Computed values

When a sodium atom occupying a zinc lattice site next to a silver atom occupying a zinc lattice site in zincite (zinc oxide) (charge 0, spin 1, about Cs symmetry, nucleus: Na with 4 O at 2.17 to 2.24 Å, part of the defect, 3.2 Å from the atom with the most spin) is calculated with r2SCAN on HSE06 geometries (remark: the isotropic part lacks core polarization), the ²³Na Fermi contact term is -1.70 MHz and the b(²³Na) [A∥ = a + 2b] is 0.42 MHz.
When a magnesium vacancy next to a sodium atom occupying a magnesium lattice site in rock-salt magnesium oxide (charge -1, spin 1, about C2v symmetry, nucleus: Na with 6 O at 2.21 to 2.25 Å, part of the defect, 2.25 Å from the atom with the most spin) is calculated with r2SCAN on HSE06 geometries (remark: the isotropic part lacks core polarization), the ²³Na Fermi contact term is -3.44 MHz and the b(²³Na) [A∥ = a + 2b] is -0.51 MHz.